Computed values

NbMo5Pt2 (P-4m2) by DFT (PBEsol) → energy of formation -0.2 eV/atom
CsLaSe2 (R-3m, rhombohedral) by r²SCAN-L → energy of formation -2.0 eV/atom